Computed values

Crystal & Space group & Case & Functional & Remark & Result \\
\hline
Pd on Ti's site in amorphous Ti42C17N41 & - & mean over sites & RPBE on r2SCAN geometries & not checked against measurements; a learned potential made the glass; some hops differ from the host atom's; sites were chosen for an easy hop of the host's atom & dopant–vacancy pair binding energy, adjacent Ti vacancy, positive if attractive 0.04 eV \\
gas-phase reaction InMe2(NiPr2) → InHMe2 + iPrN=CMe2 & - & - & PBE0-D3(BJ) & not checked against measurements & reaction enthalpy ΔH$_{r}$ at T = 298 K 88.8 kJ/mol; molar reaction entropy Δ_rS_m at 298 K and 1 bar 193 J/(mol K) \\
gas-phase reaction HfCpCl3 + SiCl(OSiH3)3 → HfCl4 + Si(OSiH3)3(cyclo[CHCHCHCHCH]) & - & second reactant: a molecular model of a chloride; surface modeled: silica & ωB97M-V//ωB97X-D3(BJ) & - & Eckart tunnelling factor κ at 100 °C for the highest TS 1; Eckart tunnelling factor κ at 200 °C for the highest TS 1; Eckart tunnelling factor κ at 300 °C for the highest TS 1; Eckart tunnelling factor κ at 400 °C for the highest TS 1 \\
amorphous InGaZnO4 & - & O atom (neighbours Ga at 1.87 Å (which has 4 O), Zn at 1.92 Å (3 O), Zn at 2.08 Å (4 O), Zn at 2.19 Å (5 O)), defect-free, quenched sample 8, 1 eV broadening, energy scale calibrated to ZnO's measured peak & LAK with a full core hole on r2SCAN geometries & such values missed their lab check; a learned potential made the glass & oxygen K-edge XAS onset (0.25 Mb cross-section threshold) 532.10 eV; O K-edge XAS centroid (528–548 eV) 538.62 eV; X-ray absorption peak energy E$_{p}$ (O K edge, 1st of 2 peaks) 534.1 eV; O K-edge NEXAFS peak energy (2nd peak out of 2) 542.1 eV \\
rutile-phase TiO$_{2}$ with 3 substitutional Te on the Ti sublattice per 8-formula-unit supercell & - & single quasi-random cell, stress σ = 0, SG C2, a ≤ b (ideal rutile axes) & r2SCAN+rVV10 & not checked against measurements; the cell is polar, so this may be a frozen ferroelectric's response; undoped rutile TiO2 comes out much too soft; includes local shifts around the defects & P$_{ionic}$ from formal oxidation states 27.7 μC/cm² \\
the reaction SiCl3CH3* → CH3* + SiCl3* on Ni/Si-terminated NiSi(111) & - & - & rev-vdW-DF2 & this method missed its lab check; only an estimate, as no saddle converged & activation energy from the adsorbed reactant 1.07 eV; apparent activation energy relative to the gas-phase reactant 0.62 eV \\
CH$_{2}$CHCHCH$_{2}$ adsorbed on C54-TiSi$_{2}$(111) with Si termination & - & - & rev-vdW-DF2 & - & nearest surface Si distance from adsorbate C 1.92 angstrom; maximum C-C bond length within the adsorbate 1.49 angstrom \\
wurtzite CoO(0001) with 5.7 bridging OH per nm² (a model of cobalt's native oxide), carrying the product of MoCl5 → MoCl4* + Cl* & - & reaction MoCl4* + H2 → MoHCl3* + HCl, surface cell area 1.40 nm², p = 10 Pa & transition-state theory on HSE06-D3(BJ)//r2SCAN+rVV10 & not checked against measurements; other bonds change too; the precursor's own reaction is doubtful & Arrhenius desorption energy E$_{des}$ of the gaseous product, T = 250 °C 0.99 eV; log10 of the first-order rate constant for desorption of the gaseous product in s⁻¹ at 250 °C 6.1 \\
surface reaction Ti(CH3)I3* + H* → TiI3* + CH4* on the Al-terminated Al3Ti(110) surface & - & - & harmonic transition-state theory on r2SCAN+rVV10//rev-vdW-DF2 & the same calculation in rev-vdW-DF2 missed its lab check on barriers; a lower path, on which other bonds change too, may exist & log10 of the reverse rate constant in s⁻¹ at 300 °C, per site at unit coverages -3.0 \\
gas-phase reaction ZnF2 → ZnF + F & - & - & a collision-limit estimate on CCSD(T)//PBE0-D3(BJ) & not checked against measurements & upper limit of log10 k∞ (k∞ in s⁻¹) at 200 °C -38.6; upper limit of log10 k∞ (k∞ in s⁻¹) at 300 °C -28.9; upper limit of log10 k∞ (k∞ in s⁻¹) at 400 °C -22.0 \\
gaseous InH(OH)2⁻ & - & doublet, anion of: hydridodihydroxoindium & ωB97X-D3(BJ) & - & Hirshfeld charge on In 0.09 e; Hirshfeld charge of the monatomic H ligand on the In center -0.21 e; q$_{min}$ (Hirshfeld, one OH ligand) -0.45 e; highest charge on one hydroxyl ligand from Hirshfeld population analysis -0.44 e; integrated spin density on the In atom (Hirshfeld partitioning) 0.73; Hirshfeld spin on the terminal H bound directly to the central In 0.12 \\
hafnium dioxide & Pca2$_{1}$ & silicon incorporated on the oxygen sublattice, 4a site, nearest neighbours 3 Hf + 1 O, d$_{avg}$ = 2.21 Å & r2SCAN with HSE06 band edges & - & ZPL (h⁺ capture at q = +2) 3.05 eV; relaxation energy for hole capture in charge state +2 0.98 eV; mean phonon energy of the q → q + 1 hole-capture transition with q = +2 62 meV; classical barrier height E$_{b}$ for nonradiative h⁺ capture at q = +2 1.08 eV; PL FWHM (300 K, hole capture, initial charge +2) 0.64 eV \\
Ru(10$\bar{1}$1): cyclo[CH$_{2}$CH$_{2}$CH$_{2}$CHCH]* → cyclo[CH$_{2}$CH$_{2}$CHCHCH]* + H* & - & - & r2SCAN+rVV10//rev-vdW-DF2 & the same calculation in rev-vdW-DF2 missed its lab check & activation energy from the adsorbed reactant 0.09 eV; apparent activation energy relative to the gas-phase reactant -2.01 eV \\
Ti$_{2}$CN & I4$_{1}$/amd & vacancy-mediated tungsten diffusion, ordered-alloy cell, substitutional defect at Ti as a complex with a Ti monovacancy & optB86b-vdW on r2SCAN geometries & the same calculation in r2SCAN missed its lab check & activation energy of diffusion at a fixed vacancy concentration 4.36 eV \\
bare Si(100), with buckled dimers (p(2×2)) & - & C atom (in C2H5; bonded to 2 H and C, and to Si of the surface) of reacted GaEt3 (split into C4H10Ga (on Si) and C2H5 (on Si)), coverage 0.85 per nm² & r2SCAN+rVV10 & other products may be lower & interatomic distance between bonded C and H atoms 1.10 angstrom; bonded C–C distance 1.53 angstrom; distance from adsorbate C to the bonded surface Si atom 1.89 angstrom; height h above the top non-H atom of the adsorbate-free slab 1.5 angstrom \\
gas-phase dissociation AlMe2(NEt2) → AlMe2 + NEt2 & - & - & r2SCAN-D4//ωB97X-D3(BJ) & not checked against measurements & bond dissociation energy D_0 3.72 eV \\
CH$_{3}$Br adsorbed on (10$\bar{1}$1)-oriented ε-TaN terminated by nitrogen atoms & - & - & rev-vdW-DF2 & - & ΔE$_{ZPE}$ upon adsorption 0 eV; net QTAIM charge on the adsorbate -0.16 e; adsorption-induced work function shift Δφ for a surface area of 1.12 nm² per adsorbate -0.51 eV; top harmonic vibrational frequency of the adsorbed species 3123 cm^-1 \\
clean (10$\bar{1}$0) surface of AlN & - & C atom (bonded to 3 H and Al) of intact adsorbed AlMe2Cl, surface concentration Γ = 1.08 nm⁻² & PBEsol ΔSCF on r2SCAN+rVV10 geometries & its lab check passed, but had no case like this; at best metastable, as a reacted form is lower & C 1s core-level binding energy (CLBE, from the surface's pre-adsorption vacuum level, aligned to one measured peak) 288.81 eV \\
single Ru-for-Mo substitution in the uppermost atomic plane of Mo(110) & - & - & BEEF-vdW on rescaled rev-vdW-DF2 geometries & the same calculation in rev-vdW-DF2 missed its lab check on pure metals & reaction energy ΔE for host + Ru(s) → Ru-substituted host + Mo(s) -0.06 eV; E$_{segr}$ from a like site at 4.4 Å depth to this site (negative if exothermic) -0.64 eV \\
gaseous MoF4Cl2⁻ & - & doublet, anion of: dichlorotetrafluoromolybdenum & ωB97X-D3(BJ) & - & zero-point energy correction 0.300 eV; lowest harmonic wavenumber ν̃_min 91 cm^-1; max. harmonic vib. freq. 684 cm^-1 \\
α-gallia & - & aluminum incorporated on the gallium sublattice & DD-RSH-CAM & a charge may not be stable & 300 K emission peak width (FWHM) for capture of a CBM electron by the +1 charge state 0.81 eV \\
conversion of H$_{2}$O$_{2}$ and GeH$_{4}$ to H$_{2}$O and GeH$_{3}$(OH) in an aqueous medium & - & non-ionized species at 1 mol·L⁻¹ in pure water, solvent not modeled explicitly & ωB97M-V/SMD//B3LYP-D4 & checked against only a few measurements & ΔG$_{rxn}$ at 25 °C -356.0 kJ/mol; electronic reaction energy -372.4 kJ/mol \\
ordered Hf$_{0.5}$Zr$_{0.5}$O$_{2}$ & Pc & magnesium incorporated on the hafnium sublattice, net magnetization 0 μB (q = 0), 1 μB (q = -1) & r²SCAN & the same atoms are lower as another defect; one charge is never the lowest (negative U); this method missed its lab check & acceptor ionization energy (0/-1) 0.71 eV; (0/-1) acceptor level below the conduction band 3.76 eV \\
α-cristobalite SiO2(101) with 4.9 single silanols per nm² & - & surface O atom (bonded to H and Si, and to Al of the adsorbate; donating an H bond to O; 0.1 Å below the adsorbate-free surface's top heavy atom) beside the adsorbed product of the step O-AlMe(OiPr)* + NH3 → O-Al(NH2)(OiPr)* + CH4 (earlier: AlMe2(OiPr) monomer binds at O-H and loses Me as CH4), coverage 0.61 per nm² & r2SCAN on r2SCAN+rVV10 geometries & the product may have lower forms & Bader charge on O in the ground state -1.54 e; final-state Bader charge of O, including the core-hole charge -0.94 e \\
model native oxide of Mo: a-MoO$_{3}$, 4.1 OH nm⁻² & - & reaction Ru(tmm)(CO)3 → Ru(tmm)(CO)2* + CO (Ru(tmm)(CO)3 = tricarbonyl(trimethylenemethane)ruthenium) at a full inhibitor layer of acetic acid (bound by AcOH + OH* → C2H3O2* + H2O; 4.1 per nm²), A = 1.46 nm² per cell & r2SCAN+rVV10 & not checked against measurements; a structure isn't fully relaxed; one patch of a glass that a learned potential made; the reference layer relaxed to a lower form & ΔE, separated reactants → adsorbed products 0.55 eV; ΔE$_{rxn}$ (separated reactants → separated products) 0.73 eV \\
half-Heusler MgCuSn & - & - & RPBE & not checked against measurements & spin-summed Fermi surface area 27.2 Å⁻²; average Fermi velocity 10.4 ×10⁵ m/s; electronic density of states at the Fermi energy, N(E$_{F}$) 0.356 states/(eV atom) \\
IrCp(CO)2 adsorbed on Si-terminated IrSi(011) (axes b < a < c) & - & - & rev-vdW-DF2 & this method missed its lab check & adsorption energy, with more negative values meaning stronger binding -2.23 eV; energy of formation from Ir(s), CH$_{4}$(g), H$_{2}$O(g) and H$_{2}$(g) 8.10 eV \\
bixbyite indium sesquioxide & Ia$\bar{3}$ & interstitial nitrogen atom, under the most favourable growth conditions for the dopant, Δμ_N = -1.03 eV relative to the elemental phase & r2SCAN with HSE06 band edges & a lower state may be missing; an unsure finite-size correction; not checked against measurements & formation energy at the VBM for charge state +3 0.61 eV \\
NdLuO$_{3}$ ilmenite & - & fully relaxed, space group R$\bar{3}$ & r2SCAN+rVV10 & not checked against measurements; the ilmenite-type cell's phonons weren't tested & mean distance between neodymium and its coordinating neighbours 2.380 angstrom; Nd-site ECoN 5.8; mean distance between lutetium and its coordinating neighbours 2.215 angstrom; Lu-site ECoN 5.9 \\
gaseous Co(tBu-dad)2 & - & tBu-dad: 1,4-di-tert-butyl-1,4-diazabutadiene & r2SCAN-D4//PBE0-D3(BJ) & - & energy of the broken-symmetry quartet relative to the doublet 41.6 kJ/mol \\
Ta substituting for one Si atom at a depth of 5.1 Å in Si-terminated PtSi(011) & - & c > a > b cell setting & RPBE on rescaled rev-vdW-DF2 geometries & the same calculation in rev-vdW-DF2 missed its lab check on pure metals & reaction energy ΔE for host + Ta(s) → Ta-substituted host + Si(s) 1.79 eV \\
wurtzite-type AlN with zinc substituted on 16.7% and zirconium on 16.7% of the cation sites & - & (0001) epitaxial film, +2% biaxial strain, alloy modeled by one Al$_{32}$Zn$_{8}$Zr$_{8}$N$_{48}$ SQS & r²SCAN & not checked against measurements & static dielectric constant perpendicular to c at fixed strain 10.48; ε$_{∥}$(0) for E ∥ c at fixed strain 15.05 \\